formula, space group, case, functional, remark, result
TiAuZn2, -, "(110)-cut slab, ~9 Å thick, outermost Zn replaced by Mg", r²SCAN, -, density of electronic states g(E) within roughly 0.2 eV on either side of the Fermi level 0.549 states/eV per atom
(110) Hf5VRu4 surface, P4/mmm, slab thickness = 6.8 Å, PBEsol, doubtful, surface energy per unit area 2.4 J m-2
MoRu2Si, P4/mmm, -, r²SCAN, -, computed energy gap 0.0 eV
Ti2PtNiCu2Al2, P-4m2, "Ti-site vanadium, sublattice concentration 1/8", PBEsol, -, substitutional energy 1.0 eV
CaTi2Ga4, I4/mmm, "neutral interstitial Ga (Ga_i), 28 atoms/cell", PBEsol, -, density of electronic states g(E) within roughly 0.4 eV on either side of the Fermi level 0.659 states/eV per atom
(101) Th2Ge surface, I4/mcm, slab thickness = 11.6 Å, HSE06, -, computed energy gap 0.0 eV
AgAuSn, F-43m, "neutral Au monovacancy (VAu), 24 atoms/cell", HSE12s, -, density of electronic states g(E) within roughly 0.4 eV on either side of the Fermi level 0.340 states/eV per atom
VGeO4, I-4, "neutral interstitial Ge (Ge_i), 30 atoms/cell", r2SCAN+D3(BJ), -, net spin magnetisation per cell 7 μB; maximum atom-resolved spin moment 1.503 μB
ordered InGaSe2.5Te0.5, P1, "neutral Se monovacancy (VSe) (site 1 of 5), pure-element reservoirs, 30-atom supercell", r2SCAN+D3(BJ), -, ΔEf 1.1 eV
ordered TaW0.5Mo0.5Co4, P3m1, -, r²SCAN, -, density of electronic states g(E) within roughly 0.4 eV on either side of the Fermi level 1.125 states/eV per atom; near-EF spin polarization -26.19 %; maximum atom-resolved spin moment 1.824 μB
gadolinium oxychloride (GdOCl), P4/nmm, "Cl-site S (SCl), sublattice concentration 1/8", PBEsol, -, net spin magnetisation per cell 57 μB; maximum atom-resolved spin moment 6.853 μB
(010) CoCu7 surface, P2_1/m, slab thickness = 3.7 Å, r²SCAN, -, magnetic moment 0.2 μ_B/atom
cadmium(II) oxide (CdO), P6_3/mmc, "(0001)-oriented surface, slab thickness = 9.5 Å", HSE06, -, electron affinity χ 4.3 eV
ScTiP, P4/nmm, -, PBEsol, without LO-TO splitting, highest Γ-point phonon frequency 369 cm^-1
SnGe2, C2/m, -, PBEsol, -, volume per atom 27 Å3/atom
Ti2WAl, Fm-3m, "Ti-site Zr (ZrTi), sublattice concentration 1/16", rev-vdW-DF2, -, density of electronic states g(E) within roughly 0.4 eV on either side of the Fermi level 0.691 states/eV per atom
K4AuCuP2, C2/m, -, r²SCAN, -, formation enthalpy -0.5 eV/atom
GdCoSi3, Fmm2, -, PBEsol, -, computed energy gap 0.0 eV
K2HfH4F2, Amm2, -, rSCAN, -, computed energy gap 4.2 eV
Cu9SbAs2S12, I-42m, "As-site Ge (GeAs), sublattice concentration 1/4", HSE06, -, density of electronic states g(E) within roughly 0.4 eV on either side of the Fermi level 0.234 states/eV per atom
Ti3IrO, Cmcm, "Ir-site Pb (PbIr), sublattice concentration 1/6", r2SCAN+rVV10, -, density of electronic states g(E) within roughly 0.4 eV on either side of the Fermi level 0.681 states/eV per atom
Zr2TaC2, C2/c, "neutral interstitial Zr (Zr_i), pure-element reservoirs, 30-atom supercell", SevenNet-0 (machine-learned potential), -, ΔEf 3.6 eV
Sr2ZrAlO6, Fm-3m, "neutral Sr vacancy, 30-atom cell, from the pure elements", HSE06, doubtful: it includes the strain energy of another functional's geometry, ΔEf 10.6 eV
Na2Ca2C3O9, Amm2, "C-site B (BC) (site 1 of 2), sublattice concentration 1/6", PBEsol, -, substitutional energy -0.2 eV
L12 Pt3In, Pm-3m, "In-site vanadium, sublattice concentration 1/8", r²SCAN, -, density of electronic states g(E) within roughly 0.4 eV on either side of the Fermi level 0.609 states/eV per atom
CrV2WN4, P-6m2, "N-site O (O_N) (next to 3 V and 3 W), sublattice concentration 1/16", LDA, -, density of electronic states g(E) within roughly 0.4 eV on either side of the Fermi level 0.558 states/eV per atom
ordered Ga0.4Al0.1In0.5P0.4Sb0.6, Cm, -, PBEsol, -, volume per atom 28 Å3/atom
(0001) BaPb3 surface, R-3m, slab thickness = 22.9 Å, r²SCAN, -, mean nearest-neighbor separation 3.371 Å; vertical distance between the film's topmost and bottommost nuclei 20.06 Å; minimum interatomic distance 3.175 Å
(110) NiO2F surface, C222_1, slab thickness = 7.9 Å, HSE06, doubtful: it includes the strain energy of another functional's geometry, surface energy per unit area -1.4 J m-2
Hf3TiBi4, Pmmn, -, r2SCAN+D3(BJ), -, computed energy gap 0.0 eV
D019 WIr3, -, "W-site Mn (MnW), dopant: Mn, 16.7%", r²SCAN, -, density of electronic states g(E) within roughly 0.4 eV on either side of the Fermi level 0.502 states/eV per atom; near-EF spin polarization 15.53 %; net spin magnetisation per cell 4.365 μB; maximum atom-resolved spin moment 3.981 μB
Lu2AlNbO7, Cm, "neutral Nb interstitial, 33-atom cell", r²SCAN, -, computed width of the largest electronic gap close to EF 2.748 eV; computed HOMO-LUMO gap 0.815 eV